Calculated properties

Compound	Space group	Case	Theory	Local magnetic moment on the Ca atom in charge state -1, within its PAW sphere [μ_B]
diamond cubic Si	Fd-3m	Ca on Si's site	r²SCAN	0.04